DFT results

ZrAgCsSeS2 [P2_1/m] was studied in r²SCAN+rVV10 shifted to the HSE06 gap, where its calculated E_onset − E_g equals 0.92 eV, its optical absorption edge at 10 μm⁻¹ (direct transitions only) equals 2.72 eV, its α_dir(589 nm) equals 1.4 per μm and its ideal solar cell efficiency η (thickness L = 0.5 μm, direct absorption) equals 15.8 %.